{"compound": "MnV4O12", "space_group": "C2", "method": "r²SCAN+U", "phonon cut-off frequency ν_max [cm-1]": 1068, "highest zone-centre LO frequency [cm-1]": 1056, "average phonon frequency [cm-1]": 418, "Debye temperature from the mean phonon frequency [K]": 802, "widest phononic band gap [cm-1]": 74, "energy of zero-point lattice vibrations [meV atom⁻¹]": 77.7}
{"compound": "ordered Hg0.5Cd0.5S", "space_group": "P3m1", "method": "r²SCAN + SOC", "remark": "The undoped crystal's own electrons and holes change the coefficient by 10 μV/K or more up to 10¹⁸ per cm³ at 600 K and up to 10¹⁹ at 900 K, and the second set's often at heavier doping and lower temperature too. Those values, of which some even have their sign reversed, hang on the gap, and on giving electrons and holes the same relaxation time. r2SCAN usually makes a gap too narrow. HSE06 gives these bands a gap of 1.17 eV", "intrinsic Seebeck coefficient at 600 K with DOS scattering [μV/K]": -443, "intrinsic Seebeck coefficient at 900 K with DOS scattering [μV/K]": -283}